First-principles data

[harmonic transition-state theory on rev-vdW-DF2] reaction Ir(EtCp)(cod)* + H* → Ir(cod)* + EtCpH* on Si-terminated IrSi(011) (axes b < a < c), EtCpH: 1-ethylcyclopentadiene, cod: 1,5-cyclooctadiene (remark: this method missed its lab check on barriers; the path may rise further; the barrier may be far too high, as the path may not begin at the reactant's lowest pose; only an estimate, as no saddle converged): log10 of the forward rate constant in site⁻¹ s⁻¹ at 200 °C and unit coverages = -7.9, log10 of the forward rate constant in site⁻¹ s⁻¹ at 300 °C and unit coverages = -4.4, log10 of the forward rate constant in site⁻¹ s⁻¹ at 400 °C and unit coverages = -2.0, log₁₀(k_−1/s⁻¹), reverse step, per site with θ = 1 for each reacting adsorbate, T = 300 °C = -24.2
[harmonic transition-state theory on RPBE//rev-vdW-DF2] surface step RuH* + H* → Ru* + H₂* on the Ru(0001) surface: log10 of the forward rate constant in site⁻¹ s⁻¹ at 200 °C and unit coverages = 7.9, log10 of the forward rate constant in site⁻¹ s⁻¹ at 300 °C and unit coverages = 9.0, log10 of the forward rate constant in site⁻¹ s⁻¹ at 400 °C and unit coverages = 9.8, log₁₀(k_−1/s⁻¹), reverse step, per site with θ = 1 for each reacting adsorbate, T = 300 °C = 12.5